First-principles data

formula & symmetry & system & method & remark & work function [eV] \\
\hline
intermetallic CaLaZn & I4mm & (100) facet, t$_{film}$ = 3.6 Å & WC & - & 1.95 \\
intermetallic Zr$_4$PtCu & I422 & (100) facet, t$_{film}$ = 13.3 Å & r²SCAN+SOC & - & 3.23 \\
intermetallic Ta$_2$MoFe & Fm$\bar{3}$m & (110) facet, t$_{film}$ = 8.8 Å & r²SCAN+rVV10 & - & 4.75 \\
Hf$_2$Zr$_2$S$_5$Te$_3$ & - & As incorporated on the S sublattice (site 3 of 5) in a sheet, substituted fraction x = 1/15 & r2SCAN & - & 5.59 \\
intermetallic Pt$_2$Cu & Cmcm & (001) facet, t$_{film}$ = 7.7 Å & r2SCAN & - & 5.32 \\
intermetallic Sr$_2$Ni$_3$ & P$\bar{3}$m1 & (10$\bar{1}$0) facet, t$_{film}$ = 10.5 Å & r²SCAN+rVV10 & doubtful: the cells may be in different spin or electronic states, so their differences needn't come from the stated change & 2.95 \\
ThRh2B2C & I4/mmm & (100) surface, 3.8 Å film & r2SCAN & - & 4.13 \\
Rh5AgIn4 & P4/mmm & (101) surface, 9.4 Å film & HSE12s & - & 3.81 \\
Pt3Sn2 & Pnma & (001) surface, 8.8 Å film & HISS & - & 5.05 \\
WNi3 & I4/mmm & (100) surface, 8.9 Å film & r2SCAN & - & 4.95 \\
TiSTe & R-3m & sheet, 2 layers & HSE06+D3(BJ) & - & 4.89 \\
intermetallic SrRh$_2$Zn & R$\bar{3}$m & (11$\bar{2}$0) facet, t$_{film}$ = 10.9 Å & r2SCAN & - & 3.73 \\
intermetallic Pt$_5$Ni & P$\bar{6}$2m & (10$\bar{1}$0) facet, t$_{film}$ = 16.3 Å & HSE06 & doubtful: the cells may be in different spin or electronic states, so their differences needn't come from the stated change & 5.08 \\
HfTi$_2$Sb (hafnium titanium antimonide) & Cmcm & (001) facet, t$_{film}$ = 7.8 Å & r2SCAN & - & 4.01 \\
intermetallic Ag$_2$In & Pnma & (010) facet, t$_{film}$ = 8.4 Å & HSE06 & - & 4.11 \\
MnCoGe & Pnma & (010) surface, 5.6 Å film & HSE06 & - & 4.44 \\